Pt₂CuAl₅ in No. 6, on the lattice of Ni2CuAl5 by HSE06 => calculated band gap 0.00 eV
antimony trisulfide in No. 31 by optB86b-vdW => calculated band gap 1.34 eV; vs measured: Sb2S3 (Pnma): band gap 1.63 eV (300 K, direct)
BaCaMgTe₃ in No. 63 by HSE06 => calculated band gap 2.25 eV
SrGaN in No. 129 by PBEsol => calculated band gap 0.00 eV
AlB₂N₂P in No. 119, +3% uniaxial strain along [001] by DD-RSH-CAM => calculated band gap 2.37 eV
CuZnAl₄ in No. 141 by HISS => calculated band gap 0.00 eV
HgPbF₆ in No. 148 by MGGAC => calculated band gap 2.30 eV
Cu3Au-type HfPt₃, -0.75% biaxial strain in the (001) plane by HSE06 => calculated band gap 0.00 eV